{"formula": "Ga4AlSb2As3", "sg": "Imm2", "xc": "PBEsol", "remark": "doubtful: the gap is so narrow that the bands may be inverted", "hole mass (harmonic mean over directions) [m_e]": 0.053}
{"formula": "C₆H₆IP", "sg": "P2₁/m", "xc": "optB88-vdW", "hole mass (harmonic mean over directions) [m_e]": 3.061}
{"formula": "CsKIn₂O₂", "sg": "Cm", "xc": "optB88-vdW", "hole mass (harmonic mean over directions) [m_e]": 1.392}
{"formula": "C₁₀H₂₄Cu₂N₄O₈", "sg": "P1̄", "case": "at 8 GPa", "xc": "HSE12s", "remark": "not the ground state; doubtful", "hole mass (harmonic mean over directions) [m_e]": 1.714}
{"formula": "BaSc₂B₂O₇", "sg": "Cmcm", "xc": "PBEsol", "hole mass (harmonic mean over directions) [m_e]": 2.245}
{"formula": "Hf₂TiSiO₈", "sg": "P2/m", "case": "at 3 GPa", "xc": "PBEsol", "hole mass (harmonic mean over directions) [m_e]": 1.844}
{"formula": "Mg₂ZnSe₂Te", "sg": "Cmc2₁", "xc": "LAK", "hole mass (harmonic mean over directions) [m_e]": 0.563}
{"formula": "F", "sg": "R3̄m", "xc": "r2SCAN+D4", "remark": "doubtful", "hole mass (harmonic mean over directions) [m_e]": 5.428}